First-principles data

Compound	Space group	Case	experiment	Theory	Remark	Result
CaTi2Ir2	No. 139	at 5 gigapascals	-	PBEsol	-	electronic density of states near the Fermi level (within about 0.2 eV) 0.790 states/eV per atom
GaAlAsSb	P3m1	at 2 GPa	-	PBEsol	without LO-TO splitting	highest Γ-point phonon frequency 338 cm-1
ordered GeS1.5Se0.5	No. 6	-	-	DSH	-	calculated band gap E_g 1.10 eV
GeCu2O4	No. 70	under biaxial strain of +2% in the (110) plane	-	LDA	-	magnetic moment 0.00 μ_B/atom
TiV2MoO6	No. 146	under biaxial strain of -1.2% in the (11-20) plane	-	MS-B86bl	doubtful	calculated band gap E_g 0.18 eV
Co2AlSi2	P-3m1	+1.5% biaxial strain in the (10-10) plane	-	HSE06	-	calculated band gap E_g 0.00 eV
SnZn3Se3Te	No. 156	-	-	r2SCAN	-	directional harmonic mean hole mass ⟨1/m_h*⟩⁻¹ 0.272 mₑ
SrOBr	No. 12	-	-	r2SCAN+D3(BJ)	without LO-TO splitting	highest Γ-point phonon frequency 853 cm-1
Ag3SO4F	P-43m	at 8 GPa	-	HSE06	-	lattice parameter along the a axis 4.889 Å; density 6.234 g cm⁻³; mean nearest-neighbour (NN) spacing 1.892 Å; distance from oxygen to the closest atom in its first coordination shell 1.469 Å; maximum first-shell O–neighbour separation r_max 1.469 Å; volumetric change -9.617 %
MgGeN2	No. 166	-	-	PBEsol	-	Voigt–Reuss–Hill shear modulus 152.4 GPa; Hill-averaged Young's modulus 363.8 GPa; C11 454.4 GPa; C12 114.2 GPa; C13 54.00 GPa; C33 432.4 GPa
cubic AlP	-	under biaxial strain of +3% in the (111) plane	unstrained AlP (zincblende, F-43m): refractive index 3 (at 500 nm)	PBEsol	-	directionally averaged long-wavelength refractive index 2.906; birefringence (n_e − n_o) -0.053
BaCu2As2	No. 129	-	-	HSE06	-	electronic density of states near the Fermi level (within about 0.2 eV) 0.313 states/eV per atom
Ag3BiSe4	No. 215	-	-	PBEsol	-	lowest optical-branch frequency at the BZ center (negative for an imaginary mode) 27.67 cm-1
ordered Ge0.375Si0.625	No. 160	-	-	LDA	doubtful: it includes the strain energy of another functional's geometry	formation energy from the elements 0.01 eV per atom
In2GaAs2Sb	No. 164	applied [0001]–[1-100] shear of +2.25%	-	PBEsol	doubtful: differences from other cells or methods may come from unequal k-meshes, smearings or other settings	isotropically averaged Drude plasma energy 6.162 eV; direction-averaged ρλ 12.70 10⁻¹⁶ Ω m²
ThCr2Si2-type BaNi2As2	-	-	-	mBEEF	-	electronic density of states near the Fermi level (within about 0.2 eV) 0.696 states/eV per atom